Calculated properties

[MEAM (force field)] VCo (101̄0) [P6₃/mmc, hexagonal], 12.2 Å thick: surface energy per unit area = 2.42 J/m2
[optPBE-vdW] ZrRb₂Cl₄Br₂ (010) [C2/m, monoclinic], 7.2 Å thick (remark: doubtful: it includes the strain energy of another functional's geometry): surface energy per unit area = 0.19 J/m2
[r2SCAN] ordered In₀.₅Al₀.₅P₀.₅Sb₀.₅ (010) [Cc, monoclinic], 8.5 Å thick: surface energy per unit area = 0.64 J/m2
[PET-OMat-S (machine-learned potential)] ScVAu4 [P4/mmm], (110) surface, 9.7 Å film: surface energy per unit area = 1.00 J/m2
[LDA] BiLi₂CsBr₆ (112̄0) [R3̄, rhombohedral], 10.4 Å thick (remark: doubtful: it includes the strain energy of another functional's geometry): surface energy per unit area = 0.24 J/m2
[PBEsol] Rh₄Sc₄Y₅ (110) [I4/m, tetragonal], 8.3 Å thick: surface energy per unit area = 1.27 J/m2
[vdW-DF-cx] CuNi₄ (110) [I4/m, tetragonal], 3.9 Å thick (remark: doubtful: it includes the strain energy of another functional's geometry): surface energy per unit area = 3.33 J/m2
[optB86b-vdW] carbon nitride imide (HC₂N₃), (110) facet, 7.7 Å thick (remark: doubtful: it includes the strain energy of another functional's geometry): surface energy per unit area = 0.62 J/m2
[PBEsol] Sn₃In (0001) [P6₃/mmc, hexagonal], 10.9 Å thick: surface energy per unit area = 0.43 J/m2
[r2SCAN] Ru₂Ta (101) [I4₁/amd, tetragonal], 7.6 Å thick: surface energy per unit area = 3.13 J/m2
[rMS-RPBEl] Cs2PbSbH [P21/m], (010) surface, 9.3 Å film (remark: doubtful: it includes the strain energy of another functional's geometry): surface energy per unit area = 0.21 J/m2
[r2SCAN] AlAg₄La₅ (110) [P4/mmm, tetragonal], 10.6 Å thick: surface energy per unit area = 0.82 J/m2
[PBEsol] Ge3SSeTe [Cm], (010) surface, 9.9 Å film: surface energy per unit area = 0.38 J/m2
[AM05] alpha-silver aluminate (101̄0), 5.0 Å thick (remark: doubtful: it includes the strain energy of another functional's geometry): surface energy per unit area = 1.70 J/m2
[HSE06] Ti₃NbHfC₅ (110) [I4mm, tetragonal], 6.6 Å thick (remark: doubtful: it includes the strain energy of another functional's geometry): surface energy per unit area = 1.69 J/m2
[r2SCAN+rVV10] PdPtFeV (100) [I4̄m2, tetragonal], 3.8 Å thick (remark: doubtful: it includes the strain energy of another functional's geometry): surface energy per unit area = 2.66 J/m2
[CHGNet 0.3.0 (machine-learned potential)] Th₂N₂S (112̄0) [P3̄m1, trigonal], 12.0 Å thick: surface energy per unit area = 0.68 J/m2
[HSE06] ilmenite-type calcium stannate (112̄0), 8.3 Å thick: surface energy per unit area = 1.23 J/m2
[PET-MAD-S 1.6 (machine-learned potential)] Cs₂PoAt₆ (111) [Fm3̄m, cubic], 13.8 Å thick: surface energy per unit area = 0.08 J/m2
[r2SCAN] CdCu₂SiSe₃Te (010) [Cm, monoclinic], 4.1 Å thick: surface energy per unit area = 0.40 J/m2
[r2SCAN] HfTa2N [P4/nmm], (100) surface, 8.1 Å film: surface energy per unit area = 2.65 J/m2
[LDA] TaRh [P4/mmm], (101) surface, 4.6 Å film (remark: doubtful: it includes the strain energy of another functional's geometry): surface energy per unit area = 2.63 J/m2
[HSE06] CuPt₃ (112̄0) [R3̄m, rhombohedral], 5.4 Å thick (remark: doubtful: it includes the strain energy of another functional's geometry): surface energy per unit area = 2.10 J/m2
[r2SCAN] Sn₂AuPdLa (010) [P2₁/m, monoclinic], 9.2 Å thick: surface energy per unit area = 0.95 J/m2